r2SCAN+SOC run on orthorhombic Cd5LiPd2 (Cmmm, no. 65) finished: formation enthalpy = -0.32 eV atom⁻¹
DFT (PBEsol) run on Pd3AlGa2O6 (C2/m) finished: V/N = 10.9 A^3/atom